Simulation summary

With TASK on r²SCAN+rVV10 geometries, we obtain for a shorted capacitor of polar (Pca21) Hf0.5Zr0.5O2 (111) between Rh(111) electrodes (6 cation planes thick, ordered alloy, fcc Rh strained to fit the film, abrupt single-domain model, polarization counted from cubic fluorite, with 1/2 N added for each outermost cation at its top interface, at the top electrode) (remark: the same calculation in r2SCAN+rVV10 missed its lab check; includes any change in the interface's bonding) a ΔφBn on switching P from pointing toward the electrode to pointing away from it of 0.34 eV.

With RPBE//rev-vdW-DF2, we obtain for the reaction AlH(dmap)* → AlH* + dmap* on Al/Cu-terminated η2-CuAl(001) (axes b < c < a) (dmap: 1-dimethylamino-2-propoxide) an ETS − EIS, with the adsorbed reactant as initial state of 1.38 eV.

With r²SCAN with semicore states, we obtain for the 60 Ga atoms in amorphous In-Ga oxide (In:Ga = 1:5) (defect-free, quenched sample 3) (remark: such values missed their lab check; a learned potential made the glass) an overall mean magnitude of the ⁷¹Ga NMR quadrupolar coupling C_Q of 18.6 MHz, a ⁷¹Ga QCC C_Q (mean magnitude over the 39 atoms with oxygen coordination number 4) of 18.6 MHz and a ⁷¹Ga QCC C_Q (mean magnitude over the 20 atoms with oxygen coordination number 5) of 18.6 MHz.

With ωB97X-D3(BJ), we obtain for the transition state of the gas-phase protolysis GaH2F + H2 → GaH3 + HF (singlet path) a magnitude of the imaginary wavenumber of 1033 cm⁻¹, a length of the additional Ga-H bond between the two reactants of 1.85 Å, a Mayer bond index of the additional Ga–H bond joining the two reactants of 0.18 and a Hirshfeld fragment charge (first reactant) of -0.02 e.

Calculations on Ar_i diffusion in Ti2N (dititanium nitride) (space group P4_2/mnm) with RPBE on rescaled r²SCAN geometries (remark: not checked against measurements; in at least one functional the barrier is too small to resolve) yield a 3D migration energy barrier Em without zero-point correction of 2.30 eV and a migration energy Em for three-dimensional diffusion including r2SCAN ZPE of 2.28 eV.

With r²SCAN+rVV10, we obtain for a restructured form of adsorbate-free C54-TiSi2(001) after adsorbing 7.7 Br per nm² (1.57 nm² surface cell) (remark: a rebuilt layer, which a real surface needn't reach; from a provisional projection) a mean ICOHP before surface modification of the Ti–Si and Ti–Ti backbonds that stay unbroken (surface Ti that binds 1 of the added Br atoms) of -1.88 eV and a mean back-bond ICOHP after the modification step for surface titanium bearing 1 added Br (intact bonds to silicon and titanium only) of -1.54 eV.

With r2SCAN meta-GGA, we obtain for a missing Al atom in zinc-blende aluminum arsenide (spin state with total moment 1 μB for defect charge -2 and 0 μB for defect charge -3) a generalised configuration coordinate offset ΔQ between the -2 and -3 charge states of 2.95 amu^½ Å and a maximum ionic displacement between the -2 and -3 charge states of 0.24 Å.

With rev-vdW-DF2//r²SCAN+rVV10, we obtain for the etch step (*Si)SiCl3 + H2O(g) → *SiH + SiCl3(OH)(g) (H2O breaking the last Si-Si back bond; once the site has reacted with 2 Cl2) on (2×1) Si(100) with one chlorine atom chemisorbed on each atom of the surface dimers (1.18 nm² surface cell) (remark: r2SCAN+rVV10 missed its lab check on barriers; includes the strain of a crowded layer; may include the relief of strain in an etched pit; the saddle covers only part of the step; the saddle may be that of another motion) a reverse barrier from the adsorbed products of 3.51 eV.

With r²SCAN+rVV10, we obtain for the etch step (*Ge)SiH2Cl + H(g) → *Ge• + SiH3Cl(g) (H• breaking the last Si-Ge back bond, from the Si side) on Ge(111) terminated with one H per outermost Ge atom (1.25 nm² surface cell) a zero-point energy contribution to the adsorption energy prior to reaction of 0.02 eV and a zero-point energy correction to the reaction energy, from separated reactants to separated products of 0.19 eV.

Calculations on Sc on Hf's site next to Ti on Hf's site in monoclinic HfO2 (space group P21/c) (charge 0, spin 1/2, about C1 symmetry, nucleus: Sc with 7 O at 2.12 to 2.32 Å, part of the defect, 2.19 Å from the atom with the most spin) with HSE06 hybrid DFT (remark: transition-metal guests' couplings missed their lab check; a lower, rearranged state exists) yield a smallest-magnitude principal value of the ⁴⁵Sc hyperfine tensor of -11.3 MHz, a principal ⁴⁵Sc hyperfine coupling constant (second largest in magnitude) of -12.5 MHz, a principal ⁴⁵Sc hyperfine coupling constant (largest in magnitude) of -13.0 MHz and a ⁴⁵Sc contact hyperfine coupling due to core spin polarization of 1.20 MHz.

With r2SCAN meta-GGA, we obtain for (210) cleavage of Mo (molybdenum) (space group Im-3m) (cut across the 0.70 Å interlayer gap) (remark: r2SCAN probably overstates the clean faces' magnetism) a rigid decohesion energy at an opening of 1.4 Å of 4.556 J m-2, a rigid decohesion energy at an opening of 1.9 Å of 5.634 J m-2, a rigid decohesion energy at an opening of 2.6 Å of 6.517 J m-2, a rigid decohesion energy at an opening of 3.6 Å of 7.041 J m-2 and an ideal work of separation (rigid, fully separated) of 7.257 J m-2.

Calculations on thermal ALD of Ir on Ir(100) from Ir(CH2CHCH2)(CO)3, then O3 (doses: 10 Pa for 2 s then 100 Pa for 10 s, with 5 s purges) with a mean-field microkinetic model on optB88-vdW//rev-vdW-DF2 (worse than guessing on published processes) (remark: this model missed its lab check; the precursor already loosens a ligand as it lands; the model has no sink for the precursor's carbon, so any that stays limits growth; no sign that the precursor is stable) yield an ALD process window, max. temperature (50–400 °C scanned) of 225 °C.

Calculations on a Ga dangling bond (backed by three N) with added Br near the interface of SiO2 on the polar faces of GaN (0.7 Å into the GaN from interface 1, the Ga face, (0001), of GaN against SiO2) with TASK (remark: one site in one model; one charge is only metastable; a lower structure may be missing; the passivant also bonds to other atoms; a nearby site is lower; a lower state of another sort isn't counted; the same calculation in HSE06 missed its lab check) yield an energy of the +2/+1 transition level relative to the valence-band edge of GaN of -0.07 eV.

With HSE06 on r²SCAN geometries, we obtain for an O atom (bonded to 4 In; 3.13 Å from the defect) at interstitial H (charge -1; as H on metal; nearest metals In at 1.8 Å, In at 2.8 Å, Zn at 2.9 Å, Ga at 3.2 Å and In at 3.2 Å) in amorphous InGaZnO_x (In/Ga/Zn molar ratio 10/1/1) (remark: such values missed their lab check; a learned potential made the glass; usually not the lowest form at this charge; includes a lasting rearrangement of the glass) a C_Q (e²qQ/h) of ¹⁷O of -1.78 MHz.

Calculations on S substituting for Mo at the coincidence interface of tetragonal MoSi2(110) with Ru(0001) (one solute atom per 1.24 nm², matched at 7:19 surface cells, rotated by 4.2°, Ru strained by 1.6% and 1.3%) with DFT (PBEsol) (remark: not checked against measurements; an idealized interface, with no sites tried inside the Ru) yield a minimum segregation energy over all sites, relative to a substitutional site in bulk MoSi2 (negative if bound) of -2.99 eV.

With r²SCAN+rVV10, we obtain for an unsupported (010) nanosheet comprising 6 cationic layers of orthorhombic Pca21-HfO2 (polar axis c, 2×1 cell, bare, doped with 2 Al for Hf and 1 O vacancy per 53 Å² cell, dopants in the outermost cation layer at the face with the higher vacuum level before doping) (remark: not checked against measurements; the k-mesh can miss a band edge) an IE on the side of the slab with the higher vacuum level before doping of 7.81 eV, an ionization energy of the face with the lower pre-doping vacuum level of 8.05 eV, an EA of the face with the higher vacuum level before doping of 3.48 eV, an EA at the face with the lower vacuum level prior to doping of 3.71 eV and a calculated E_gap (counting any surface states) of 4.34 eV.